ZrNbAs (I4/mmm); DFT-PBEsol; density of states within about 0.2 eV of the Fermi level 0.538 states/eV per atom
ordered Sn0.25Ge0.75Se0.5Te0.5 (Cm, #8); DFT-r2SCAN; lowest optical phonon at the zone centre (negative if imaginary) 54.44 cm⁻¹
ordered LaAl0.75Ga0.25 (Cm, #8); MACE-MPA-0 (machine-learned potential) (remark: doubtful: the cell is unstable against strain in DFT); bulk modulus 37 GPa
Tl2VF6 (Fm-3m, #225), +1.6% strain along [111], no Poisson relaxation; PBEsol+SOC; magnetic moment 0.11 μB per atom
Ti2VCN2 (I4/mmm, #139); PET-OMAD-S (machine-learned potential); bulk modulus 275 GPa
L12 FePd3 (Pm-3m, #221); DFT-r2SCAN; volume 14.4 Å³ per atom
SrCa2Cd3Se6 (C2, #5); optB88-vdW (remark: doubtful: it includes the strain energy of another functional's geometry); formation energy -1.32 eV per atom
AsS2 (C2, #5); DSH; calculated band gap 2.48 eV
Sn3TeSeI2 (Cm, #8); DFT-PBEsol; bulk modulus 19 GPa
Sb4AlNAs4 (I-4), +1% uniaxial strain along [110], other dimensions held; DFT-PBEsol; lowest optical phonon at the zone centre (negative if imaginary) 49.30 cm⁻¹
Ti3Ir2CuGaAl2 (Amm2, #38); r2SCAN+D3(BJ)-ATM; formation energy -0.75 eV per atom
HfIr (P4/mmm); DFT (LDA); density of states within about 0.2 eV of the Fermi level 0.775 states/eV per atom; mean Fermi velocity 5.043 10⁵ m/s